First-principles data

At the ωB97M-V//r2SCAN+rVV10 level, the ligand transfer O* + CF4 → O-CF3* + F*, which hands F to a top Ti atom (originally bonded to 5 O) on clean anatase TiO2(101) (lateral cell area of 1.55 nm²) (remark: not checked against measurements) shows a ΔE‡ relative to the adsorbed state of 2.64 eV, an E_TS relative to the separated reactants of 2.34 eV, a backward reaction barrier of 3.69 eV and an E_a,overall (largest rise from any state to a later one) of 2.64 eV.
According to r2SCAN+rVV10, the reaction Cu* + Cl* + Hacac(g) → Cu(acac)* + HCl(g) at a top Cu atom (originally bonded to 3 Cl) on CuCl(110) (1.60 nm² cell) (remark: not checked against measurements; the whole slab distorted, so it may not be the real surface) has a reaction energy of the ligand's uptake of 0.63 eV.